| compound | symmetry | functional | energy relative to the fluorite structure [meV/atom] |
|---|---|---|---|
| BaF2 (barium fluoride) | P-62m, No. 189 | DFT (r2SCAN) | 23.58 |
| Ni2In-type CaF2 | P63/mmc | r2SCAN+D4 | 187.8 |